Calculated properties

hexagonal boron nitride, (Mg_{B}–C_{N}) defect complex, at the measured lattice, charge +1, spin 1/2, about Cs symmetry, nucleus: B with 3 N at 1.44 Å, 1.44 Å from the atom with the most spin, mean of 2 alike | hybrid DFT (HSE06) (remark: in a test radical the isotropic part was over 25% off the all-electron value) | ¹¹B isotropic HFCC: -7.98 MHz | A_dip(¹¹B) (A∥ = A_iso + 2A_dip): 4.48 MHz